First-principles data

Q: What does HSE give for a (110) slab of CuRh8 [I4/mmm, no. 139] (11.3 Å thick film)?
A: The average DOS within approximately ±0.2 eV of the Fermi level is 0.953 states/eV per atom.

Q: What does GGA-PBEsol give for the (100) surface of SrCuZnGe2 [P4/nmm] (6.4 Å film) (remark: doubtful)?
A: The average DOS within approximately ±0.2 eV of the Fermi level is 0.459 states/eV per atom.

Q: What does GGA-PBEsol give for a (100) slab of NiCaSb2 [P4/nmm, no. 129] (4.3 Å thick film) (remark: doubtful)?
A: The average DOS within approximately ±0.2 eV of the Fermi level is 0.570 states/eV per atom.

Task: estimate the GGA-PBEsol result for a (110) film of Zr2AsN (t_film ≈ 8 Å, surface ∥ parent {100}_cubic).
Answer: average DOS within approximately ±0.2 eV of the Fermi level 0.489 states/eV per atom

Task: estimate the GGA-PBEsol result for the (110) surface of MnAgAl2 [P4/mmm] (9.8 Å film) (remark: doubtful).
Answer: average DOS within approximately ±0.2 eV of the Fermi level 0.424 states/eV per atom and near-EF spin polarization -14.02 %

Task: estimate the r²SCAN result for a (11-20) slab of Al2CuPtTi2 [P-6m2, no. 187] (4.3 Å thick film).
Answer: average DOS within approximately ±0.2 eV of the Fermi level 1.315 states/eV per atom

Q: What does r²SCAN give for the (101) surface of La2Rh2Pd [P4/mbm] (12.0 Å film)?
A: The average DOS within approximately ±0.2 eV of the Fermi level is 0.372 states/eV per atom.

Task: estimate the GAM result for a (11-20) slab of GaV2C [P63/mmc, no. 194] (7.3 Å thick film).
Answer: average DOS within approximately ±0.2 eV of the Fermi level 0.712 states/eV per atom

Q: What does DFT-LDA give for the (110) surface of TaMn2Ge [Fm-3m] (10.4 Å film)?
A: The average DOS within approximately ±0.2 eV of the Fermi level is 0.867 states/eV per atom, the near-EF spin polarization is -38.08 % and the highest spin magnetic moment among all atomic sites is 2.730 Bohr magnetons.

Q: What does HSE give for a (100) film of Al2AuPtLa (film thickness ~9 Å, plane indexed on the ordered lattice)?
A: The average DOS within approximately ±0.2 eV of the Fermi level is 0.473 states/eV per atom.

Task: estimate the r2SCAN+D3(BJ) result for a sheet of Ta5Se2 [I4/mmm, no. 139] (layer count 1).
Answer: average DOS within approximately ±0.2 eV of the Fermi level 0.621 states/eV per atom

Task: estimate the GGA-PBEsol result for Ti4W [P21/m].
Answer: average DOS within approximately ±0.2 eV of the Fermi level 1.560 states/eV per atom, modulus of rigidity (Hill average) 30.81 GPa, VRH Young's modulus 86.01 GPa, Poisson's ratio (Hill) 0.396, polycrystalline longitudinal sound velocity 4.826 km/s and transverse elastic wave velocity in the polycrystal 2.004 km/s

Task: estimate the r2SCAN+SOC result for a (110) slab of Au4Ca5Ge [P4/mmm, no. 123] (5.0 Å thick film) (remark: doubtful).
Answer: average DOS within approximately ±0.2 eV of the Fermi level 0.517 states/eV per atom

Q: What does r²SCAN give for the (100) surface of Ti3Ge [Cmcm] (9.0 Å film)?
A: The average DOS within approximately ±0.2 eV of the Fermi level is 1.097 states/eV per atom.

Q: What does N12 give for the (010) surface of PdNiAu2Sn6 [P21/c] (12.8 Å film)?
A: The average DOS within approximately ±0.2 eV of the Fermi level is 0.428 states/eV per atom.

Q: What does GGA-PBEsol give for a (100) slab of AlCu2Ag [Pmmn, no. 59] (8.6 Å thick film)?
A: The average DOS within approximately ±0.2 eV of the Fermi level is 0.376 states/eV per atom.

Task: estimate the MS-B86bl result for the (010) surface of Ir5Pt [Cmmm] (11.6 Å film) (remark: doubtful).
Answer: average DOS within approximately ±0.2 eV of the Fermi level 1.218 states/eV per atom

Q: What does GGA-PBEsol give for hcp silver [P63/mmc, no. 194]?
A: The average DOS within approximately ±0.2 eV of the Fermi level is 0.288 states/eV per atom and the average band velocity magnitude at EF is 12.99 10⁵ m/s.

Task: estimate the rVV10 result for a sheet of Hf2TaSe6 [C2/m] (2 layers).
Answer: average DOS within approximately ±0.2 eV of the Fermi level 0.341 states/eV per atom

Q: What does r2SCAN+D3(BJ) give for a (0001) slab of SnCa3 [P63/mmc, no. 194] (11.1 Å thick film)?
A: The average DOS within approximately ±0.2 eV of the Fermi level is 0.659 states/eV per atom.

Task: estimate the r2SCAN+SOC result for the (101) surface of Mg2Pd [I4/mcm] (4.2 Å film) (remark: doubtful).
Answer: average DOS within approximately ±0.2 eV of the Fermi level 0.430 states/eV per atom

Q: What does GGA-PBEsol give for a (001) slab of RhHfSi [Pnma, no. 62] (11.1 Å thick film)?
A: The average DOS within approximately ±0.2 eV of the Fermi level is 0.776 states/eV per atom.

Q: What does r²SCAN give for a (001) slab of Ga5AuTi6 [Immm, no. 71] (17.7 Å thick film)?
A: The average DOS within approximately ±0.2 eV of the Fermi level is 0.848 states/eV per atom.

Q: What does LDA (VWN) give for a (0001) slab of FeNi3 [P63/mmc, no. 194] (8.0 Å thick film)?
A: The average DOS within approximately ±0.2 eV of the Fermi level is 0.983 states/eV per atom, the near-EF spin polarization is -65.24 % and the highest spin magnetic moment among all atomic sites is 2.868 Bohr magnetons.